Crystal  Symmetry  Method  Result
Cd₂K₂RbS₈Si₂Tl  No. 16  DFT-HSE06  computed band gap 3.8 eV
Ti₃V  No. 63  DFT-r2SCAN  cell length a 7.137 Å; lattice parameter b 8.504 Å; length of lattice vector c 4.281 Å; ρ_calc 4.973 g cm⁻³; avg. NN distance rNN 2.694 Å; shortest interatomic distance 2.676 Å
WVS4  P-6m2  rev-vdW-DF2  cell length a 3.166 Å; length of lattice vector c 12.10 Å
ordered Ba₀.₅Sr₁.₅Au₃  No. 38  DFT-r2SCAN  density of states within about 0.4 eV of the Fermi energy 0.415 states/eV per atom; mixing energy relative to Ba₂Au₃ and Sr₂Au₃ in the Cmcm structure 18.84 meV atom⁻¹